DFT results

Tl2Hg3Se4 in C2/c, (001) surface
functional: r2SCAN+rVV10
surface energy σ: 0.3 J m-2

Bi2CdS4 in R-3m, (0001) surface
functional: r2SCAN+rVV10
surface energy σ: 0.1 J m-2

Y4ZrSi3 in P-31m
functional: GGA-PBEsol
ΔE_f: -0.8 eV per atom

CuPSe in Pnma
functional: r2SCAN+rVV10
net spin moment: 0.0 μB/atom

Pr2C2I(100) slab in C2/c
functional: r2SCAN+rVV10
surface energy σ: 0.6 J m-2

Al2MgSiN4 in I-42m
functional: r2SCAN+rVV10
net spin moment: 0.0 μB/atom

Sc4BiTe3 in P-6m2
functional: r2SCAN+rVV10
ΔE_f: -1.2 eV per atom

Ca9Sn3O2 in P-3m1
functional: r²SCAN
net spin moment: 0.0 μB/atom

In2NbTi3(100) slab in Cmmm
functional: r²SCAN
adsorption energy of the undissociated NH3 molecule with the r²SCAN meta-GGA: -1.16 eV

Ti2ZrO6(110) slab in C2/m
functional: r²SCAN
remark: perhaps lowered by a distortion
surface energy σ: 0.9 J m-2

TlAg2GaSe4 in I-4
functional: HSE
computed min. direct gap: 0.62 eV
computed E_gap with SO coupling: 0.55 eV

In9Ra19N9 in C2/m
functional: r2SCAN+rVV10
ΔE_f: -0.5 eV per atom

Cd8Hg15Mg8BaS32(100) slab in I-4
functional: r²SCAN
surface energy σ: 0.9 J m-2

Mo6Ta5Hf in Immm, dilute Ge impurity
functional: r²SCAN
dissolution energy of germanium: -0.75 eV
solution energy of Ge at the solubility limit: 1.40 eV
volume change per Ge solute atom: 0.1 Å³

Bi3SbSe6 in R3m
functional: HSE06+D3
V/N: 27 Å3/atom

Cu2ThSi2 in I4/mmm
functional: r²SCAN
V/N: 17 Å3/atom